Within r²SCAN on HSE06 geometries, the C–Sc complex (C_i–Sc_Si) in 4H-silicon carbide (4H polytype, charge -2, spin 1/2, on the quasi-cubic site of Si, about Cs symmetry, nucleus: C with 1 C at 1.39 Å, 2 Si at 1.73 to 1.86 Å and 1 Sc at 2.11 Å, part of the defect and with the most spin, mean of 2 alike) is found to have a N↑ − N↓ in the atom's Voronoi cell of 0.260 electrons.

The Y–S complex (Y_Hf–S_O) in monoclinic hafnium oxide (P21/c, no. 14) (charge 0, spin 1/2, on the O site with 3 Hf at a mean 2.08 Å, about C1 symmetry, nucleus: Y with 6 O at 2.16 to 2.32 Å and 1 S at 2.90 Å, part of the defect, 2.9 Å from the atom with the most spin) was studied in DD-PBE0 on HSE06 geometries (remark: this charge is never the stable one), where its N↑ − N↓ in the atom's Voronoi cell equals 0.021 electrons.